Simulation summary

WC gives the CsCl-type RhGa(110) surface (film thickness 8.5 Å) a DOS within ~0.2 eV of E_F of 0.439 states/eV per atom.